Calculated properties

According to DFT-PBEsol, Ca2Pd in P31m has a density of states within about 0.4 eV of the Fermi level of 0.464 states/eV per atom.

At the DFT (r2SCAN) level, a neutral S vacancy defect (VS) in Ca$_{4}$Sb$_{2}$S in I-42d (28-atom cell) shows a mean outward shift of the defect site's first shell of neighbours of 0.091 Å and a largest shift of a host atom of 0.099 Å.

At the SevenNet-0 (machine-learned potential) level, Ba$_{2}$LaO$_{3}$ in Immm shows a shear modulus (Hill average) of 25.89 GPa, a Young's modulus (Hill average) of 68.41 GPa, a Poisson's ratio (Hill average) of 0.321, a longitudinal speed of sound in a polycrystal of 3.972 km/s, a transverse speed of sound in a polycrystal of 2.038 km/s and an elastic Debye temperature of 248.3 K.

At the hybrid DFT (HSE06) level, TiNb$_{2}$C (10-10) in P6$_{3}$/mmc (13.3 Å film) (remark: doubtful: it includes the strain energy of another functional's geometry) shows a surface energy of 2.69 J/m2.

At the rVV10 level, a two-dimensional structure of stannic selenide in R-3m (3 layers) shows an electron affinity of 5.91 eV. Experiment gives SnSe2 (P-3m1) an electron affinity of 5.18 eV (n-type).

According to DFT-PBEsol, Nb$_{4}$V$_{2}$Mo$_{3}$ (10-10) in P-3m1 (3.9 Å film) has a work function of 4.19 eV.

According to DFT (r2SCAN), YNiF$_{5}$ (100) in C2/c (8.1 Å film) (remark: not the ground state) has a surface energy of 0.94 J/m2.

At the DFT (r2SCAN) level, a neutral O vacancy (5-fold site) in Ca6RuO8 in I4/mmm (30-atom cell) (remark: doubtful: the average over energy may be far from the value at the Fermi level itself, and can even change the other way) shows a density of states within about 0.4 eV of the Fermi level of 0.117 states/eV per atom and a spin polarisation near the Fermi level of -98.42 %.

According to vdW-DF-C09, Y$_{2}$RhGa$_{3}$ (10-10) in P6$_{3}$/mmc (14.2 Å film) has a density of states within about 0.2 eV of the Fermi level of 0.505 states/eV per atom.

According to SevenNet-0 (machine-learned potential), WMoRu5Ir in Amm2 has a volume of 14.4 Å³/atom.

According to hybrid DFT (HSE06), Co$_{2}$PdSe$_{4}$ in C2/m has a calculated band gap of 0.00 eV.

According to DFT (r2SCAN), P on the N site (PN) (site 6 of 6) in Sc$_{2}$In$_{3}$GaN$_{6}$ in Cm (1 in 24) has a lattice constant a of 10.21 Å, a lattice constant b of 4.643 Å, a lattice constant c of 6.444 Å, a mean distance from the doped site to its 6 nearest neighbours of 2.458 Å and a change in volume per atom of 3.125 %.

At the DFT (r2SCAN) level, the (11-20) surface of YAgSe2 in P-3m1 (8.0 Å film) shows a surface energy of 0.62 J/m2.

At the r2SCAN+rVV10 level, Fe$_{4}$Ni (10-11) in R-3m (8.4 Å film) shows a work function of 4.36 eV.

At the DFT-PBEsol level, MoIr$_{3}$Co$_{2}$ in P-1 shows a volume of 13.1 Å³/atom.

According to hybrid DFT (HSE06), a neutral N vacancy in SnN2 in Pa-3 (24-atom cell, Sn-rich) (remark: doubtful: it includes the strain energy of another functional's geometry) has a formation energy of 2.03 eV.